Simulation summary

Within r²SCAN, Ti4CuC2S (P-6m2, No. 187) is found to have a Ti 3d electron count per atom (filled states) of 2.8, a Ti 3d-band center vs. EF (occupied states) of -2.72 eV, a Cu 3d electron count per atom (filled states) of 9.7, a Cu 3d-band center vs. EF (occupied states) of -3.14 eV, a C 2p electron count per atom (filled states) of 3.4 and a C 2p-band center vs. EF (occupied states) of -3.58 eV. Within r²SCAN, FeRh2Pt8 (C2/m, No. 12) is found to have a plasma frequency of 4.36 eV, a √⟨v_F²⟩ of 3.27 ×10⁵ m/s, a ρλ of 10.1 ×10⁻¹⁶ Ω m², a smallest principal plasma frequency of 3.86 eV, an ωp,max of 4.88 eV and an electrical resistivity times electron mean free path (ρ·λ) for transport along the best axis of 8.09 ×10⁻¹⁶ Ω m². Ba2SmOsO6 (Fm-3m, No. 225) was studied in r²SCAN, where its Ba 5p electron count per atom (filled states) equals 5.9, its occupied Ba 5p band centre relative to the VBM equals -12.50 eV, its Sm 5d electron count per atom (filled states) equals 1.4, its occupied Sm 5d band centre relative to the VBM equals -3.93 eV, its Os 5d electron count per atom (filled states) equals 5.2 and its occupied Os 5d band centre relative to the VBM equals -4.51 eV. Within r2SCAN shifted to the HSE06 gap with spin–orbit coupling, Bi3NF6 (Pbcm) is found to have a long-wavelength limit of the optical refractive index n∞ of 2.03, an electronic dielectric constant of 4.13, a refractive index at 589 nm of 2.10, a static electronic birefringence of 0.104, a 589 nm birefringence of 0.129 and an Abbe number Vd of 21. C14H9IN4O2 (P2_1, No. 4) was studied in r2SCAN+rVV10, where its E_above_hull equals 423 meV/atom, its cohesive energy of the solid equals 5.10 eV atom⁻¹, its density equals 1.99 g/cm3 and its spin-orbit-corrected formation energy per atom equals 0.074 eV atom⁻¹. K2CdZrO4 (P2/m) was studied in r²SCAN, where its average Bader volume of K equals 17.7 Å³, its average Bader volume of Cd equals 15.1 Å³, its average Bader volume of Zr equals 10.4 Å³ and its average Bader volume of O equals 14.6 Å³. Within r²SCAN, Y2Ni2Al (C2/c) is found to have a C11 of 146 GPa, a C12 of 69.5 GPa, a C13 of 69.4 GPa, a C22 of 134 GPa, a C23 of 75.1 GPa and a C33 of 143 GPa. Within r²SCAN, Heusler Pd2MnGe (Fm-3m, No. 225) is found to have a d ln M/d ln V of 0.33 and a hydrostatic bulk modulus of 149 GPa. MgAg2Ga4 (Imm2, No. 44) was studied in r²SCAN, where its interband contribution to ε2 at 0.5 eV equals 146, its interband contribution to ε2 at 0.75 eV equals 55, its interband contribution to ε2 at 1 eV equals 31, its interband contribution to ε2 at 1.25 eV equals 23, its interband contribution to ε2 at 1.5 eV equals 19 and its interband contribution to ε2 at 2 eV equals 16. Within r²SCAN, Ti6Mn5Ga (Immm, No. 71) is found to have an electric field gradient Vzz at Ga of 0.45 ×10²¹ V/m², an EFG asymmetry parameter η at the Ga site of 0.54, an absolute value of eQV_zz/h at the gallium nucleus of 1.87 MHz and a Ga NQR frequency ν_NQR (highest line) of 0.978 MHz. KHTeO3 (P-1, No. 2) was studied in HSE, where its theoretical band gap equals 4.60 eV. Within r²SCAN, SrZnPoO5 (C2/c, No. 15) is found to have a closest Zn–O contact distance of 1.93 Å, a closest Po–O contact distance of 2.03 Å and a closest Sr–O contact distance of 2.49 Å. Within r²SCAN, Sc6FeSn2 (P-62m) is found to have an unscreened Drude plasma energy of 1.71 eV, a minimum principal-axis bare plasma energy ħω_p,min of 0.91 eV, a first (lowest) plasmon energy of 13.99 eV, a solar-weighted absorptance of an optically thick sample of 48 %, a light transmittance τv of a 10 nm layer of 32 % and a width of the hyperbolic frequency range of 0.00 eV. Ba4AgBi8 (Pmm2, No. 25) was studied in r2SCAN+rVV10, where its Ba 5d partial density of states at the Fermi level per eV per Ba atom equals 0.16, its Ag 4d partial density of states at the Fermi level per eV per Ag atom equals 0.057, its Bi 6s partial density of states at the Fermi level per eV per Bi atom equals 0.022 and its Bi 6p partial density of states at the Fermi level per eV per Bi atom equals 0.36. Within r2SCAN+rVV10, C6H14O5 (P2_1, No. 4) is found to have a formation enthalpy of -0.54 eV atom⁻¹. TaAl3 (Pmmn) was studied in r²SCAN, where its plasma frequency equals 0.78 eV, its √⟨v_F²⟩ equals 2.79 ×10⁵ m/s, its ρλ equals 261 ×10⁻¹⁶ Ω m², its smallest principal plasma frequency equals 0.59 eV, its ωp,max equals 0.99 eV and its electrical resistivity times electron mean free path (ρ·λ) for transport along the best axis equals 166 ×10⁻¹⁶ Ω m². Within HSE, SrFeO2Cl (C2/m) is found to have a maximum absolute local magnetic moment on Fe (atomic-sphere integration) of 3.86 Bohr magnetons and a maximum absolute local magnetic moment on O (atomic-sphere integration) of 0.12 Bohr magnetons. Within r²SCAN, RhPd2Pt (P4/mmm, No. 123) is found to have a total magnetic moment per atom of 0.61 μB/atom. rhombohedral Ca3SiO5 (R3m) was studied in r2SCAN shifted to the HSE06 gap, where its long-wavelength limit of the optical refractive index n∞ equals 1.72, its electronic dielectric constant equals 2.94, its refractive index at 589 nm equals 1.74, its static electronic birefringence equals 0.001, its 589 nm birefringence equals 0.001 and its Abbe number Vd equals 51. Measurements on it find a refractive index of 1.722 (hexagonal, at 589 nm, in the basal plane) and a size of the birefringence of 0.006 (hatrurite, at 589 nm, approximate value, natural mineral). Within r²SCAN, Ca4Ni3C4N (C2/m, No. 12) is found to have a mean atoms-in-molecules (AIM) charge on Ca of 1.43 e, a mean atoms-in-molecules (AIM) charge on Ni of -0.15 e, a mean atoms-in-molecules (AIM) charge on C of -0.95 e and a mean atoms-in-molecules (AIM) charge on N of -1.45 e. Y8MgNi2Al (Imm2) was studied in r²SCAN, where its shear modulus equals 24.1 GPa, its Young's modulus of elasticity equals 63.3 GPa, its negative ratio of transverse to axial strain equals 0.31, its density equals 4.69 g/cm3, its hydrostatic bulk modulus equals 56.1 GPa and its elastic anisotropy (universal index) equals 0.04. C5H3AgBrNO3S (C2/c) was studied in r2SCAN+rVV10, where its mean atoms-in-molecules (AIM) charge on Ag equals 0.69 e, its mean atoms-in-molecules (AIM) charge on C equals 0.19 e, its mean atoms-in-molecules (AIM) charge on O equals -1.38 e, its mean atoms-in-molecules (AIM) charge on N equals -1.28 e, its mean atoms-in-molecules (AIM) charge on H equals 0.13 e and its mean atoms-in-molecules (AIM) charge on S equals 3.42 e. Within r²SCAN, NbAu (P4/mmm, No. 123) is found to have a Nb 4d partial density of states at the Fermi level per eV per Nb atom of 1.07 and an Au 5d partial density of states at the Fermi level per eV per Au atom of 0.18. Within r²SCAN, RhPt (R-3m, No. 166) is found to have a Rh 4d electron count per atom (filled states) of 8.1, a Rh 4d-band center vs. EF (occupied states) of -3.06 eV, a Pt 5d electron count per atom (filled states) of 8.9 and a Pt 5d-band center vs. EF (occupied states) of -3.66 eV. Within r²SCAN, CrRh4 (I4/mmm) is found to have a closest Cr–Rh contact distance of 2.65 Å and a Rh–Rh nearest-neighbor distance of 2.66 Å. Within r²SCAN, PdPt2Zn4 (I4/mmm, No. 139) is found to have a Pd 4d partial density of states at the Fermi level per eV per Pd atom of 0.13, a Pt 5d partial density of states at the Fermi level per eV per Pt atom of 0.18 and a Zn 3d partial density of states at the Fermi level per eV per Zn atom of 0.005. Li2Sr2Nb4O13 (I4/mmm, No. 139) was studied in r2SCAN with spin–orbit coupling, where its r2SCAN band gap with spin-orbit coupling equals 1.99 eV. La3In2Sn (P-3m1, No. 164) was studied in r²SCAN (remark: metallic, and in good metals electrons carry most of the heat), where its B/G equals 4.61, its speed of longitudinal sound waves equals 3.13 km s⁻¹, its shear wave velocity equals 1.28 km s⁻¹, its average acoustic velocity equals 1.45 km s⁻¹, its Debye temperature equals 137 K and its amorphous limit of the lattice thermal conductivity equals 0.32 W/(m K). Within r2SCAN shifted to the HSE06 gap, BaPtO3 (P6_3cm, No. 185) is found to have a long-wavelength limit of the optical refractive index n∞ of 2.18, an electronic dielectric constant of 4.76, a refractive index at 589 nm of 2.25, a static electronic birefringence of 0.285, a 589 nm birefringence of 0.316 and an Abbe number Vd of 24. TlHgCoCl5 (C2/c) was studied in HSE, where its theoretical band gap equals 3.04 eV. Within r²SCAN, ordered Mg0.5Zn0.5SO4 (P2_1/c, No. 14) is found to have a C46 of 1.8 GPa. Y3Au2Al (P4/mmm, No. 123) was studied in r²SCAN, where its volume equals 23.2 Å³/atom.